Formula, Symmetry, System, Method, Remark, Result
NaHSe, Ama2, "neutral Na vacancy, 24-atom cell", r2SCAN meta-GGA, -, total spin magnetic moment of the cell 1 μB; largest atomic spin magnetic moment 0.040 μB
SrLaCoH₆, "F4̄3m, No. 216", "neutral missing cobalt atom (v_Co), cell size N_atoms = 36", HSEsol, doubtful, total spin magnetic moment of the cell 5 μB
Zr₂MoCu, "Fm3̄m, No. 225", "vanadium at the molybdenum position, site fraction 1/8", HISS, doubtful, total spin magnetic moment of the cell 3.026 μB
M-YTaO4, C2/c, "Ge substituting for Ta, 1 in 4", r²SCAN+D3(BJ), -, total spin magnetic moment of the cell 1 μB; largest atomic spin magnetic moment 0.181 μB
CaF₂, "Fm3̄m, No. 225", "potassium at the calcium position (K_Ca), 25% K doping", r2SCAN meta-GGA, -, total spin magnetic moment of the cell 1 μB; largest atomic spin magnetic moment 0.129 μB
GeO₂, "Pnma, No. 62", "gallium at the germanium position (Ga_Ge), site fraction 1/8", vdW-DF2, -, total spin magnetic moment of the cell 1 μB; largest atomic spin magnetic moment 0.272 μB
ordered Ga₀.₈Al₀.₂P₀.₄As₀.₆, "P1, No. 1", "neutral missing gallium atom (v_Ga) (site 3 of 4), cell size N_atoms = 30", PBEsol+D3(BJ), "doubtful: the moment doesn't fit the electron count, so bands are partly filled on this k-mesh", total spin magnetic moment of the cell 0.526 μB; largest atomic spin magnetic moment 0.145 μB
beta-FeSi₂, -, "chlorine at the silicon position (Cl_Si) (site 1 of 2), site fraction 1/16", BEEF-vdW, -, total spin magnetic moment of the cell 1 μB; largest atomic spin magnetic moment 0.438 μB
Pb₅SnS₂Te₄, "Pm, No. 6", "neutral lead-on-tellurium antisite (Pb_Te) (site 3 of 4), cell size N_atoms = 24", MS-B86bl, "doubtful: the moment doesn't fit the electron count, so bands are partly filled on this k-mesh", total spin magnetic moment of the cell 1.452 μB; largest atomic spin magnetic moment 0.234 μB
BaSrCaFeO₆, "F4̄3m, No. 216", "neutral missing oxygen atom (v_O), cell size N_atoms = 30", HSE06 hybrid DFT, -, total spin magnetic moment of the cell 10 μB; largest atomic spin magnetic moment 2.740 μB
Na₂NiVF₇, "Imma, No. 74", "neutral missing vanadium atom (Va_V), cell size N_atoms = 44", DFT (PBEsol), not the ground state; doubtful: two programs disagree under PBEsol, total spin magnetic moment of the cell 11 μB
Ti₄RhCo, "P4/mmm, No. 123", "neutral cobalt-on-titanium antisite (Co_Ti) (next to 4 Co, 1 Rh and 9 Ti), cell size N_atoms = 24", DFT-LDA, doubtful, total spin magnetic moment of the cell 0.001 μB
chalcopyrite ZnSnAs₂, "I4̄2d, No. 122", "gold at the tin position (Au_Sn), 10% Au doping", vdW-DF-cx, doubtful, total spin magnetic moment of the cell 0.001 μB; largest atomic spin magnetic moment 0.000 μB
Cs₂SiH₆, "Fm3̄m, No. 225", "neutral missing cesium atom (v_Cs), cell size N_atoms = 36", r2SCAN meta-GGA, -, total spin magnetic moment of the cell 1 μB; largest atomic spin magnetic moment 0.033 μB
ordered LiIn₀.₅Ga₀.₅Se₂, "I4̄, No. 82", "lead at the gallium position (Pb_Ga), site fraction 1/5", r2SCAN meta-GGA, -, total spin magnetic moment of the cell 1 μB; largest atomic spin magnetic moment 0.146 μB
ZnTe, -, "silicon at the tellurium position (Si_Te), site fraction 1/16", HSE06 hybrid DFT, doubtful, total spin magnetic moment of the cell 0.250 μB; largest atomic spin magnetic moment 0.036 μB